Simulation summary

formula; case; method; boron-11 quadrupole coupling constant (QCC) [MHz]; site spin magnetisation (Voronoi-cell integration) [electrons]
hexagonal BN; complex of a Si-for-B substitution and a Si-for-B substitution (Si(B)–Si(B)), at the measured lattice, charge +1, spin 1/2, about C1 symmetry, nucleus: B with 3 N at 1.43 to 1.46 Å, 2.63 Å from the atom with the most spin; r2SCAN on HSE06 geometries; 3.71; 0.005